Ga2AlAs3 (P3m1) (+1.5% biaxial strain in the (0001) plane) was studied in GFN1-xTB (tight binding) (remark: without LO-TO splitting), where its top optical phonon equals 323 cm⁻¹. Within PBEsol, ordered CdS0.25Se0.75 (P3m1) is found to have an energy of formation of -0.58 eV per atom. Within LDA, NiSi (Cmmm) (on the lattice of TiSi) is found to have a net moment of 0.00 μB per atom. Within GFN1-xTB (tight binding), SbGa3N4 (Pm) is found to have a lowest optical phonon at the zone centre (negative if imaginary) of 64.13 cm⁻¹. Ca2ZrHfO6 (P4/mmm) was studied in PBE, where its lowest optical phonon at the zone centre (negative if imaginary) equals -222.5 cm⁻¹, its mean electronic relative permittivity equals 4.532, its long-wavelength refractive index (mean over directions) equals 2.129 and its birefringence (extraordinary less ordinary index) equals 0.001. Within PBEsol, NbW3C2N2 (Pmm2) (-2% biaxial strain in the (001) plane) is found to have a density of states within about 0.2 eV of the Fermi level of 0.222 states/eV per atom, an energy relative to the unstrained cell of 24.37 meV/atom and a mean in-plane stress, positive in tension of -19.16 GPa. Within r2SCAN, NbTi2ZrSi8 (Amm2) (remark: doubtful: it includes the strain energy of another functional's geometry) is found to have an energy of formation of -0.52 eV per atom. PbGeCO (P3m1) was studied in rev-vdW-DF2, where its energy of formation equals -0.09 eV per atom. InCuSTe (I212121) was studied in PET-OMat-S (machine-learned potential), where its lowest optical phonon at the zone centre (negative if imaginary) equals 54.95 cm⁻¹. Within MACE-MPA-0 (machine-learned potential), Al2YLaO6 (I-42m) is found to have a volume of 10.8 Å³ per atom. AlLaH6 (R-3m) (-0.5% equibiaxial strain in (0001)) was studied in MACE-MPA-0+D3(BJ) (machine-learned potential), where its volume equals 9.4 Å³ per atom. Within LAK, CsPbF3 (R3c) is found to have an energy of formation of -2.87 eV per atom. Within PBEsol, cubic AlSb is found to have a lattice constant a of 6.156 Å, a density of 4.236 g/cm³, a mean distance to the nearest neighbour of 2.665 Å and a shortest distance from Al to another atom of 2.665 Å. Experiment gives AlSb (F-43m) a = 6.136 Å (sphalerite, 298 K) and a density of 4.26 g/cm³ (cubic, 298 K). Within r2SCAN, VTaO5 (P2/m) (remark: doubtful: it includes the strain energy of another functional's geometry) is found to have an energy of formation of -2.70 eV per atom. β-HGaO2 was studied in PBE, where its shear modulus (Hill average) equals 84.61 GPa, its Young's modulus (Hill average) equals 207.5 GPa, its Poisson's ratio (Hill average) equals 0.226, its longitudinal speed of sound in a polycrystal equals 6.795 km/s and its transverse speed of sound in a polycrystal equals 4.043 km/s. Within r2SCAN+D3(BJ), NbOBr3 (C2/m) (lattice fixed to that of PaOBr3) is found to have a hole mass (harmonic mean over directions) of 3.855 m_e.